Relaxed structures from a DFT study of the gas-phase protolysis Pt(CH3O)(CH3)(cod) + CH3OH → Pt(CH3O)2(cod) + CH4; cod: 1,5-cyclooctadiene

They can include metastable forms and fragments. Learned potentials proposed many of the starting structures.

A free molecule (10 C, 18 H, 2 O and 1 Pt atoms, singlet), relaxed in ωB97X-D3(BJ):
31
pbc="F F F"
Pt -0.349 0.135 -0.624
C 0.265 3.011 -1.11
H 1.344 2.874 -1.332
H 0.181 3.299 -0.041
H -0.079 3.881 -1.698
O -0.509 1.905 -1.466
C -1.722 0.196 -3.229
H -0.888 0.707 -3.743
H -2.427 0.979 -2.901
H -2.237 -0.456 -3.959
O -1.286 -0.621 -2.17
C 0.363 -1.852 -0.316
H 0.251 -2.324 -1.296
C -0.81 -1.681 0.433
H -1.737 -2.022 -0.038
C -0.838 -1.476 1.941
H 0.024 -1.983 2.398
H -1.731 -1.972 2.349
C -0.868 0.015 2.319
H -0.491 0.17 3.346
H -1.911 0.365 2.315
C -0.102 0.892 1.348
H -0.437 1.934 1.316
C 1.169 0.614 0.817
H 1.73 1.46 0.41
C 1.997 -0.609 1.196
H 1.769 -0.899 2.232
H 3.062 -0.332 1.19
C 1.775 -1.787 0.231
H 2.451 -1.678 -0.631
H 2.038 -2.745 0.713

The reactants' complex (11 C, 22 H, 2 O and 1 Pt atoms, singlet), relaxed in ωB97X-D3(BJ):
36
pbc="F F F"
Pt -0.246 -0.67 0.088
C -1.745 -1.676 1.038
H -1.872 -2.667 0.574
H -2.693 -1.125 0.92
H -1.561 -1.822 2.115
C -2.31 -1.57 -1.931
H -2.562 -1.483 -3.003
H -2.183 -2.644 -1.701
H -3.179 -1.205 -1.351
O -1.141 -0.829 -1.686
C 1.662 -0.281 -1.076
H 1.382 -0.684 -2.054
C 1.163 0.959 -0.748
H 0.508 1.451 -1.476
C 1.658 1.808 0.408
H 2.723 1.602 0.589
H 1.6 2.866 0.112
C 0.836 1.607 1.695
H 1.409 1.95 2.576
H -0.062 2.242 1.648
C 0.363 0.184 1.914
H -0.467 0.097 2.623
C 1.118 -0.985 1.674
H 0.794 -1.888 2.202
C 2.573 -0.99 1.214
H 3.09 -0.112 1.63
H 3.076 -1.865 1.651
C 2.727 -1.046 -0.318
H 3.729 -0.688 -0.615
H 2.667 -2.095 -0.644
C -2.343 2.153 -1.134
H -2.573 3.228 -1.199
H -3.298 1.604 -1.022
H -1.753 1.983 -0.21
O -1.639 1.777 -2.295
H -1.45 0.814 -2.209
